DFT results

According to GGA-PBEsol, ScRuCo2C (space group P4/mmm) (+2% biaxial strain in the (001) plane, other dimensions held) has a near-Fermi-level density of states (DOS, window half-width ≈ 0.2 eV) of 0.418 states/eV per atom, a spin polarization near the Fermi level of -46.61 %, a largest atomic spin magnetic moment of 0.551 Bohr magnetons, a strain energy of 15.24 meV per atom and an average in-plane normal stress (+ tensile, − compressive) of 10.07 GPa.